Compound, Symmetry, Method, Remark, Result
Hg2Cd4S4TeSe, P1, PBEsol, doubtful: it relaxed to a cell whose proportions differ from the given one's by over 8%, Voigt–Reuss–Hill shear modulus 15.98 GPa; Young's modulus E in the Hill approximation 43.72 GPa; highest Γ-point phonon frequency of the simulation cell 282.5 1/cm; mixing energy relative to Cd2HgS2Te and Cd2HgS2Se in the Cm structure 2.050 meV per atom; Poisson's ratio (Hill) 0.368; polycrystalline longitudinal elastic wave velocity vl 3.537 km s⁻¹
Lu2InS, R-3m, PET-OMat-S (machine-learned potential), -, Voigt–Reuss–Hill shear modulus 38.70 GPa; Young's modulus E in the Hill approximation 98.57 GPa; elastic tensor component C11 124.1 GPa; elastic tensor component C12 32.90 GPa; elastic tensor component C13 56.86 GPa; elastic tensor component C33 111.9 GPa